DFT results

- orthorhombic Ti6CO2 (#58), neutral carbon self-interstitial, 36 atoms per supercell: DFT-PBEsol (remark: doubtful: a label or description may not fit the structure that was computed) density of states within about 0.4 eV of the Fermi level 0.685 states/eV per atom
- La5SnGe2 (Fmmm), neutral Sn vacancy, 32-atom cell: DFT (r2SCAN) mean outward shift of the defect site's first shell of neighbours 0.125 Å, largest shift of a host atom 0.263 Å
- M'-type YTaO4, cadmium incorporated on the yttrium sublattice, 1 in every 4 substituted: r2SCAN+rVV10 net spin moment of the cell 1 μB, largest spin moment on one atom 0.174 μB
- Ba3Ga2Ge2 (Immm), (010) surface, 7.5 Å film: DFT-PBEsol surface energy 0.84 J/m²
- tetragonal Ti2VGe2 (#127): DFT (LDA) density of states within about 0.2 eV of the Fermi level 0.613 states/eV per atom
- tetragonal YNi2Cu4(101) slab (#139), 11.3 Å slab: DFT-PBEsol density of states within about 0.2 eV of the Fermi level 0.588 states/eV per atom
- cubic CuAlGe(110) slab (#216), 8.1 Å slab: DFT (r2SCAN) work function 4.50 eV
- rhombohedral CuGeAsS (#160): DFT (r2SCAN) lattice constant a 3.843 Å, lattice constant c 18.81 Å, density 5.035 g/cm³, mean distance to the nearest neighbour 2.283 Å, shortest distance between two atoms 2.222 Å
- hexagonal NiCl2 (#186), two-dimensional crystal, 3L: MS2 electron affinity 4.80 eV
- hexagonal BaPdIn (#189): DFT-PBEsol lowest optical phonon at the zone centre (negative if imaginary) 48.91 cm⁻¹
- rhombohedral TiTa2Ru4Al(11-20) slab (#166), 8.7 Å slab: hybrid DFT (HSE06) calculated band gap 0.00 eV
- monoclinic CsCuCdSe2 (#12), neutral copper-site vacancy, 30-atom supercell, elemental reference states: DFT (LDA) (remark: doubtful: it includes the strain energy of another functional's geometry) formation energy 0.87 eV
- In2GaTeSe2, two-dimensional crystal: hybrid DFT (HSE06) calculated widest gap near the Fermi level 2.188 eV, calculated gap between filled and empty levels 2.188 eV
- BeZnS2, (11-20)-oriented slab, ≈7-Å-thick layer, film plane {110} in the underlying cubic frame, outermost S exchanged for O: DFT-PBEsol electron affinity 3.44 eV
- orthorhombic LaCo2Ga5(100) slab (#71), 6.0 Å slab: BEEF-vdW density of states within about 0.2 eV of the Fermi level 0.861 states/eV per atom
- CaIrO3-type MgGeO3(110) slab, 8.1 Å slab: DFT-PBEsol surface energy 1.59 J/m²